NbSn$_{2}$Pb$_{4}$AsO$_{13}$ (C2, No. 5), (011) surface plane by r²SCAN -> E$_{surf}$ 0.86 J m⁻²
Ca$_{10}$Se$_{3}$F$_{16}$ (Pmm2, No. 25) by r²SCAN -> average volume per atom 15.5 Å^3/atom